{"formula": "decomposition of chemisorbed or physisorbed CH2CHCHCH2 to surface-bound CH2CHCHCH and H on N/Ti-terminated TiN(100)", "xc": "optB88-vdW//rev-vdW-DF2", "remark": "the same calculation in rev-vdW-DF2 missed its lab check", "activation barrier from the adsorbed reactant [eV]": 2.03, "energy of the transition state relative to the gas-phase reactant [eV]": 0.79}
{"formula": "amorphous indium zinc oxide with an atomic In:Zn ratio of 1:1", "case": "O atom (bonded to 3 In and 1 Zn; 3.79 Å from the defect) at an O vacancy (charge 0; the missing O was bonded to 1 In and 3 Zn; nearest metals Zn at 1.4 Å, Zn at 1.8 Å, Zn at 1.9 Å, In at 2.3 Å and Zn at 3.0 Å)", "xc": "r2SCAN", "remark": "not checked against measurements; a learned potential made the glass; with the core hole its sign may differ", "initial-state O 1s binding-energy shift (relative to its element's mean in the defect-free film) [eV]": -0.50, "initial-state O 1s binding-energy shift (relative to the same atom without the defect) [eV]": -0.04}
{"formula": "C2H5 on a NiSi(010) surface terminated by both Ni and Si atoms (indexed with b < a < c)", "xc": "rev-vdW-DF2", "remark": "this method missed its lab check", "formation energy (against CH4(g) and H2(g)) [eV]": 0.37}
{"formula": "Si2N2O", "sg": "Cmc21", "case": "vacancy of N, charge -1", "xc": "r2SCAN", "remark": "such values missed their lab check", "initial-state N 1s binding-energy shift from the perfect crystal (one atom 2.9 Å from the defect's centre) [eV]": -0.86, "initial-state N 1s binding-energy shift from the perfect crystal (one atom 3.0 Å from the defect's centre) [eV]": -0.92, "initial-state O 1s binding-energy shift from the perfect crystal (one atom 3.1 Å from the defect's centre) [eV]": -0.86, "initial-state O 1s binding-energy shift from the perfect crystal (one atom 3.5 Å from the defect's centre) [eV]": -0.56}
{"formula": "the gas-phase ion-pair formation e⁻ + LaCl2Br → LaClBr⁺ + Cl⁻ + e⁻", "xc": "ωB97M-V//ωB97X-D3(BJ)", "remark": "not checked against measurements", "thermochemical threshold energy at 0 K [eV]": 7.69}
{"formula": "SiH3CH3* on Co/Si-terminated CoSi(100)", "xc": "RPBE//rev-vdW-DF2", "remark": "the same calculation in rev-vdW-DF2 missed its lab check on binding energies", "harmonic free energy of adsorption at 10 Pa (200 °C) [eV]": 0.68, "harmonic free energy of adsorption at 10 Pa (300 °C) [eV]": 0.92, "harmonic free energy of adsorption at 10 Pa (400 °C) [eV]": 1.17}
{"formula": "surface reaction MoOF4(ads) + SiH3(ads) → MoOF3(ads) + SiH3F(ads) on Mo(110)", "xc": "harmonic transition-state theory on r2SCAN+rVV10//rev-vdW-DF2", "remark": "the same calculation in rev-vdW-DF2 missed its lab check on barriers", "log10 of the forward rate constant in s⁻¹ (200 °C, per site at unit coverages)": 8.1, "log10 of the forward rate constant in s⁻¹ (300 °C, per site at unit coverages)": 8.9, "log10 of the forward rate constant in s⁻¹ (400 °C, per site at unit coverages)": 9.5, "log10 of the backward rate constant in s⁻¹ (300 °C, per site at unit coverages)": 2.5}
{"formula": "wurtzite InN", "case": "O_N", "xc": "r2SCAN", "Bader charge of the O atom (defect charge +1) [e]": -1.31}
{"formula": "gas-phase dissociative ionization e⁻ + AlMe(OMe) → Al(OMe)⁺ + CH3 + 2 e⁻", "xc": "B2GP-PLYP-D3(BJ)//ωB97X-D3(BJ)", "remark": "not checked against measurements", "thermochemical threshold energy at 0 K [eV]": 9.97}
{"formula": "gaseous C2N2", "case": "name: cyanogen", "xc": "B2GP-PLYP-D3(BJ)//ωB97X-D3(BJ)", "vertical ionization energy [eV]": 13.66, "adiabatic ionization energy [eV]": 13.40, "adiabatic electron affinity [eV]": 0.30}
{"formula": "first transition state in the aqueous cleavage of the Al-N bond of Al(OH)2(H2O)-NHAl(OH)2(H2O) (a cluster model of AlN) by HF2⁻ with NH4⁺", "case": "3 further explicit waters, etchant at 1 mol/L, its parts already together, a path on which the metal first binds the new group; at this point: Al-F forms and H transfer", "xc": "ωB97M-V/SMD//B3LYP-D4", "Al-N Wiberg bond order (bond to the leaving group)": 0.49, "intrinsic atomic orbital charge on the central Al [e]": 1.57, "intrinsic atomic orbital charge on the leaving N [e]": -1.05, "Al-F Wiberg bond order (forming bond)": 0.11}
{"formula": "beta-SiC", "case": "Sc_C", "xc": "G0W0 from r2SCAN + r2SCAN relaxation energies", "remark": "less sure for a partly filled d or f shell; an unsure finite-size correction; not converged with the cell's size; not checked against measurements", "transition level above valence band (+3/+2) [eV]": 0.88}
{"formula": "dissociative attachment process e + MnS2 → S + MnS⁻ in the gas phase", "xc": "r2SCAN-D4//ωB97X-D3(BJ)", "remark": "not checked against measurements; a ground state's spin is unsure", "thermochemical threshold energy at 0 K [eV]": 1.40}
{"formula": "bare β-Si3N4(0001)", "case": "C atom (bonded to 2 C and N) of intact adsorbed aniline, coverage 0.67 per nm²", "xc": "PBEsol ΔSCF on r2SCAN+rVV10 geometries", "remark": "its lab check passed, but had no case like this; the surface is metastable, as it has a lower form", "core-level C 1s binding energy (from the vacuum level of the adsorbate-free surface, calibrated to one measured line) [eV]": 291.24}
{"formula": "gaseous tBuSH⁻", "case": "doublet, in loosely held pieces, anion of: tert-butanethiol", "xc": "ωB97X-D3(BJ)", "remark": "the ion is at best metastable", "shortest C-H distance [Å]": 1.104, "shortest C-C distance [Å]": 1.499, "shortest C-S distance [Å]": 3.676, "shortest S-H distance [Å]": 1.345}
{"formula": "OH-terminated amorphous InGaZnO4 (6.9 OH nm⁻²)", "case": "surface O atom (bonded to 2 H and In; donating an H bond to Cl, donating an H bond to O; 0.3 Å above the adsorbate-free surface's top heavy atom) beside intact adsorbed ZrCl4, θ = 0.86 nm⁻²", "xc": "r2SCAN on r2SCAN+rVV10 geometries", "remark": "one small patch, and a learned potential made the glass; the surface is metastable, as it has a lower form; a bond of the surface opens", "Bader charge of O (ground state) [e]": -1.31, "Bader charge of O (with the core hole, counting its charge) [e]": -0.84}
{"formula": "reconstructed fluorinated monoclinic HfO2(-111) surface bearing F, after replacement of 3.1 O atoms per nm² with 2 F each", "case": "reaction O(surface) + 2 HF(g) → 2 F(surface) + H2O(g), periodic surface cell, 1.31 nm² in area", "xc": "r2SCAN+rVV10", "remark": "not checked against measurements; a rebuilt layer, which a real surface needn't reach", "mean reaction energy (from zero up to this coverage) [eV]": -1.38, "mean reaction energy (from 2.3 per nm² up to this coverage) [eV]": -1.23}
{"formula": "HCOOH/Ru(0001), clean surface", "case": "0.99 intact molecules per nm²", "xc": "rev-vdW-DF2", "remark": "at best metastable, as a reacted form is lower in r2SCAN+rVV10", "shortest bond from adsorbate O to surface Ru [Å]": 2.17}
{"formula": "PH3 adsorbed on hydroxylated monoclinic ZrO2(-111), with 4.5 bridging OH per nm²", "case": "coverage 0.75 per nm², intact", "xc": "RPA@PBEsol//r2SCAN+rVV10", "remark": "not checked against measurements", "adsorption energy (negative if bound) [eV]": -0.52}
{"formula": "rutile (TiO2)", "case": "Co_i, each chemical potential set to the energy per atom of the pure element", "xc": "r2SCAN with HSE06 band edges", "remark": "a lower state may be missing; not checked against measurements", "formation energy with Fermi level in mid gap [eV]": -1.18, "most stable charge with Fermi level in mid gap [e]": 3}
{"formula": "Be/Ti co-substituted wurtzite AlN with cation-site fractions of 25% Be and 25% Ti", "case": "zero pressure, one Al24Be12Ti12N48 SQS, single-domain state", "xc": "PBEsol", "remark": "not checked against measurements; linear only in small strains", "piezoelectric constant e33 [C/m²]": 3.34, "piezoelectric constant e31 [C/m²]": -0.43, "piezoelectric constant e15 [C/m²]": -0.04, "piezoelectric constant e31,f of a clamped film [C/m²]": -2.73}
{"formula": "CH2N_ads → CH2_ads + N_ads step on the Ru/Si-terminated surface of CsCl-type RuSi(110)", "xc": "optB88-vdW//rev-vdW-DF2", "remark": "the same calculation in rev-vdW-DF2 missed its lab check", "activation barrier from the adsorbed reactant [eV]": 2.10}
{"formula": "formation of PtOCl2(CO) and N2 from PtCl2(CO) and N2O by gas-phase O-atom transfer", "xc": "CCSD(T)//ωB97X-D3(BJ)", "remark": "the same calculation in ωB97M-V missed its lab check on activation energies; a large T1 diagnostic; strong spin-orbit coupling is left out; its basis overbinds saddles with such heavy atoms, so the barrier is probably too low", "transition-state enthalpy at 298 K (relative to the separated reactants, triplet path, step 2 of 2) [kJ/mol]": 186.7}
{"formula": "Σ19 (532)[-111] symmetric tilt grain boundary in diamond-cubic Si", "xc": "r2SCAN", "remark": "not checked against measurements", "work of separation [J/m²]": 2.46}